Compound	Case	Functional	Remark	Electric quadrupole coupling constant C_Q of the O-17 nucleus [MHz]
amorphous InGaZnO4 (cooled at 270 K/ps)	O atom (bonded to 1 In, 1 Ga and 1 Zn; to 2 In, 1 Ga and 1 Zn without the defect; 2.51 Å from the defect) at an O vacancy holding one H (charge -1; as H on metal; the missing O was bonded to 2 In and 2 Ga; nearest metals Ga at 1.8 Å, Ga at 2.3 Å, In at 2.5 Å, Zn at 3.4 Å and In at 3.5 Å)	LAK on r²SCAN geometries	such values missed their lab check; a learned potential made the glass; the structure isn't a minimum in HSE06; it may ionize in a larger cell; metals trap two of the electrons, and in HSE06 such forms are almost never as stable as charge +1; includes a lasting rearrangement of the glass	5.54